DFT results

r2SCAN+rVV10 gives amorphous Al79Zr21 oxide (remark: a learned potential made the glass) a mean Born charge (Al) of 2.87 e, a mean Born charge (O) of -2.02 e and a mean Born charge (Zr) of 4.60 e.
r2SCAN+rVV10 gives amorphous Hf55Al25Si13Ti7 oxide (remark: a learned potential made the glass) a mean Born charge (Al) of 3.03 e, a mean Born charge (Hf) of 4.83 e, a mean Born charge (O) of -2.23 e, a mean Born charge (Si) of 3.52 e and a mean Born charge (Ti) of 4.52 e.
r2SCAN+rVV10 predicts that amorphous zinc hafnium tin indium oxide (Zn0.53Hf0.17Sn0.16In0.14O1.4) (remark: a learned potential made the glass) has a mean Born charge (Hf) of 4.84 e, a mean Born charge (In) of 3.32 e, a mean Born charge (O) of -2.21 e, a mean Born charge (Sn) of 4.03 e and a mean Born charge (Zn) of 2.18 e.
r2SCAN+rVV10 gives amorphous titanium lanthanum silicon oxide (Ti0.5La0.26Si0.24O1.87) (remark: a learned potential made the glass) a mean Born charge (La) of 4.31 e, a mean Born charge (O) of -2.31 e, a mean Born charge (Si) of 3.60 e and a mean Born charge (Ti) of 4.64 e.
r2SCAN+rVV10 gives amorphous Al46Ba38Hf16 oxide (remark: a learned potential made the glass) a mean Born charge (Al) of 2.58 e, a mean Born charge (Ba) of 2.66 e, a mean Born charge (Hf) of 4.22 e and a mean Born charge (O) of -2.07 e.
r2SCAN+rVV10 gives amorphous indium aluminum zinc oxide (In0.56Al0.24Zn0.2O1.4) (remark: a learned potential made the glass) a mean Born charge (Al) of 2.82 e, a mean Born charge (In) of 3.22 e, a mean Born charge (O) of -2.07 e and a mean Born charge (Zn) of 2.13 e.
r2SCAN+rVV10 gives amorphous Sn31Ge28In22Ga19 oxide (remark: a learned potential made the glass) a mean Born charge (Ga) of 3.03 e, a mean Born charge (Ge) of 3.54 e, a mean Born charge (In) of 3.38 e, a mean Born charge (O) of -1.98 e and a mean Born charge (Sn) of 4.02 e.
r2SCAN+rVV10 predicts that amorphous boron silicon calcium oxide (B0.44Si0.39Ca0.17O1.61) (remark: a learned potential made the glass) has a mean Born charge (B) of 2.20 e, a mean Born charge (Ca) of 2.37 e, a mean Born charge (O) of -1.62 e and a mean Born charge (Si) of 3.20 e.
r2SCAN+rVV10 gives amorphous silicon yttrium oxide (Si0.7Y0.3O1.85) (remark: a learned potential made the glass) a mean Born charge (O) of -1.81 e, a mean Born charge (Si) of 3.25 e and a mean Born charge (Y) of 3.64 e.
r2SCAN+rVV10 gives amorphous In63Ga27Zn10 oxide (remark: a learned potential made the glass) a mean Born charge (Ga) of 2.93 e, a mean Born charge (In) of 3.26 e, a mean Born charge (O) of -2.10 e and a mean Born charge (Zn) of 2.15 e.
r2SCAN+rVV10 gives amorphous SiO2-B2O3-Al2O3 (24.1 mol% B2O3 and 21.9 mol% Al2O3, balance SiO2) (remark: a learned potential made the glass) a mean Born charge (Al) of 2.71 e, a mean Born charge (B) of 2.22 e, a mean Born charge (O) of -1.61 e and a mean Born charge (Si) of 3.19 e.
r2SCAN+rVV10 gives amorphous Al89Nb11 oxide (remark: a learned potential made the glass) a mean Born charge (Al) of 2.86 e, a mean Born charge (Nb) of 5.05 e and a mean Born charge (O) of -1.92 e.
r2SCAN+rVV10 gives amorphous (Sn0.78Si0.22)O2 (remark: a learned potential made the glass) a mean Born charge (O) of -1.94 e, a mean Born charge (Si) of 3.40 e and a mean Born charge (Sn) of 4.02 e.
r2SCAN+rVV10 gives amorphous hafnium silicon magnesium titanium oxide (Hf0.45Si0.28Mg0.18Ti0.09O1.82) (remark: a learned potential made the glass) a mean Born charge (Hf) of 4.82 e, a mean Born charge (Mg) of 2.19 e, a mean Born charge (O) of -2.16 e, a mean Born charge (Si) of 3.49 e and a mean Born charge (Ti) of 4.36 e.
r2SCAN+rVV10 gives amorphous ZnO-MgO-SnO2-In2O3 (29.2 mol% MgO, 23.8 mol% SnO2 and 8.1 mol% In2O3, balance ZnO) (remark: a learned potential made the glass) a mean Born charge (In) of 3.16 e, a mean Born charge (Mg) of 2.07 e, a mean Born charge (O) of -2.04 e, a mean Born charge (Sn) of 3.84 e and a mean Born charge (Zn) of 2.10 e.
r2SCAN+rVV10 gives amorphous Si26.9B15.1O20.9N37.1 (remark: a learned potential made the glass) a mean Born charge (B) of 2.06 e, a mean Born charge (N) of -2.17 e, a mean Born charge (O) of -1.82 e and a mean Born charge (Si) of 3.26 e.
r2SCAN+rVV10 predicts that amorphous Se-As-S (39 at.% As and 19 at.% S, balance Se) (remark: a learned potential made the glass) has a mean Born charge (As) of 1.82 e, a mean Born charge (S) of -1.38 e and a mean Born charge (Se) of -1.07 e.
r2SCAN+rVV10 gives amorphous Ti42Te58 oxide (remark: a learned potential made the glass) a mean Born charge (O) of -2.39 e, a mean Born charge (Te) of 4.41 e and a mean Born charge (Ti) of 5.27 e.
r2SCAN+rVV10 predicts that amorphous Hf16.5Zr12.9Al6.4O55.9N8.3 (remark: a learned potential made the glass) has a mean Born charge (Al) of 3.07 e, a mean Born charge (Hf) of 4.86 e, a mean Born charge (N) of -3.06 e, a mean Born charge (O) of -2.50 e and a mean Born charge (Zr) of 5.02 e.
r2SCAN+rVV10 gives amorphous tantalum hafnium silicon oxide (Ta0.48Hf0.4Si0.12O2.24) (remark: a learned potential made the glass) a mean Born charge (Hf) of 5.05 e, a mean Born charge (O) of -2.32 e, a mean Born charge (Si) of 3.85 e and a mean Born charge (Ta) of 5.68 e.
r2SCAN+rVV10 gives amorphous Si72Y21Al7 oxynitride with 72% N (remark: a learned potential made the glass) a mean Born charge (Al) of 2.73 e, a mean Born charge (N) of -2.49 e, a mean Born charge (O) of -2.13 e, a mean Born charge (Si) of 3.18 e and a mean Born charge (Y) of 3.69 e.
r2SCAN+rVV10 predicts that amorphous silicon boron phosphorus oxide (Si0.5B0.44P0.06O1.81) (remark: a learned potential made the glass) has a mean Born charge (B) of 2.25 e, a mean Born charge (O) of -1.55 e, a mean Born charge (P) of 3.31 e and a mean Born charge (Si) of 3.23 e.
r2SCAN+rVV10 gives amorphous hafnium strontium oxide (Hf0.7Sr0.3O1.7) (remark: a learned potential made the glass) a mean Born charge (Hf) of 4.70 e, a mean Born charge (O) of -2.39 e and a mean Born charge (Sr) of 2.57 e.
r2SCAN+rVV10 gives amorphous Se-Te-As (27 at.% Te and 14 at.% As, balance Se) (remark: a learned potential made the glass) a mean Born charge (As) of 1.75 e, a mean Born charge (Se) of -0.84 e and a mean Born charge (Te) of 0.95 e.
r2SCAN+rVV10 gives amorphous Se-Sb-Ge-Te (25 at.% Sb, 10 at.% Ge and 10 at.% Te, balance Se) (remark: a learned potential made the glass) a mean Born charge (Ge) of 2.54 e, a mean Born charge (Sb) of 3.12 e, a mean Born charge (Se) of -1.79 e and a mean Born charge (Te) of -0.52 e.
r2SCAN+rVV10 predicts that amorphous tin indium zirconium gallium oxide (Sn0.29In0.28Zr0.25Ga0.18O1.77) (remark: a learned potential made the glass) has a mean Born charge (Ga) of 3.09 e, a mean Born charge (In) of 3.36 e, a mean Born charge (O) of -2.22 e, a mean Born charge (Sn) of 4.12 e and a mean Born charge (Zr) of 4.93 e.
r2SCAN+rVV10 predicts that amorphous (Hf0.59Si0.3Zr0.11)O2 (remark: a learned potential made the glass) has a mean Born charge (Hf) of 4.80 e, a mean Born charge (O) of -2.23 e, a mean Born charge (Si) of 3.58 e and a mean Born charge (Zr) of 4.89 e.
r2SCAN+rVV10 gives amorphous Hf29Si5.7Zr3O36.1N26.2 (remark: a learned potential made the glass) a mean Born charge (Hf) of 4.84 e, a mean Born charge (N) of -3.12 e, a mean Born charge (O) of -2.58 e, a mean Born charge (Si) of 3.53 e and a mean Born charge (Zr) of 4.92 e.
r2SCAN+rVV10 gives amorphous Zn51Si30W19 oxide (remark: a learned potential made the glass) a mean Born charge (O) of -1.79 e, a mean Born charge (Si) of 3.28 e, a mean Born charge (W) of 4.68 e and a mean Born charge (Zn) of 2.21 e.
r2SCAN+rVV10 gives amorphous Hf33Zr3.5Sc2.3O30.6N30.6 (remark: a learned potential made the glass) a mean Born charge (Hf) of 4.87 e, a mean Born charge (N) of -3.37 e, a mean Born charge (O) of -2.77 e, a mean Born charge (Sc) of 3.95 e and a mean Born charge (Zr) of 4.98 e.
r2SCAN+rVV10 gives amorphous Hf-Al-O (cation ratio Hf:Al = 80:20) (remark: a learned potential made the glass) a mean Born charge (Al) of 3.05 e, a mean Born charge (Hf) of 4.90 e and a mean Born charge (O) of -2.39 e.
r2SCAN+rVV10 predicts that amorphous hafnium niobium silicon oxide (Hf0.68Nb0.17Si0.15O2.085) (remark: a learned potential made the glass) has a mean Born charge (Hf) of 4.99 e, a mean Born charge (Nb) of 5.68 e, a mean Born charge (O) of -2.35 e and a mean Born charge (Si) of 3.67 e.